[DFT (r2SCAN)] orthorhombic SnPtSr (Pnma, no. 62): bulk modulus B = 77 GPa
[DFT (r2SCAN)] V3AsTe3 (P63/m), (10-10) surface: work function = 5.25 eV
[r²SCAN+U] rhombohedral VY3O6 (R-3, no. 148) (remark: the magnetic order is undecided): net magnetic moment μ = 0.20 μB per atom
[the study of a defect in DD-RSH-CAM (with r²SCAN+rVV10's lattice and size correction)] orthorhombic BiBr2F (Immm, no. 71), interstitial P atom: depth of the defect donor level below the conduction band edge (DD-RSH-CAM functional) = 1.61 eV, DD-RSH-CAM acceptor transition level of the defect relative to the valence band maximum = 2.67 eV, DD-RSH-CAM depth of the defect's deepest level from the nearer band edge = 1.61 eV
[r²SCAN+U+rVV10] TiV2O6 (Cm), (010) surface: E_surf = 1.04 J/m²
[DFT (r2SCAN)] cubic Al3Co4Fe (Im-3m, no. 229): charge-current spin polarization Pj (majority spin positive) = 100 %, ħω_p (minimum over directions) = 3.15 eV, plasma frequency maximized over polarization directions = 3.15 eV, resistivity–mean free path product = 18.0 10⁻¹⁶ Ω m², best-axis ρλ product = 18.0 10⁻¹⁶ Ω m², ρλ along the worst axis = 18.0 10⁻¹⁶ Ω m²
[DFT (r2SCAN)] C40 tantalum disilicide (P6422, no. 181), dilute Re solute: dilute heat of solution of Re = -0.57 eV, ΔH_sol(Re) at saturation = 0.59 eV, Re solute misfit volume ΔV = -5.1 Å^3, binding energy between a vacancy and a solute Re atom = 0.41 eV
[DFT (r2SCAN)] orthorhombic Zn5Mo (001) (Immm, no. 71): E_surf = 1.50 J/m²